DFT results

Ca2ZrTiO6 (No. 25) by HSE06 -> computed band gap 4.68 eV
CdHgIn2Al2O8 (No. 6), biaxially strained by -2.4% in the (001) plane by AM05 -> ΔE vs. the undeformed cell 10.34 meV atom⁻¹, average in-plane normal stress (+ tensile, − compressive) -5.715 GPa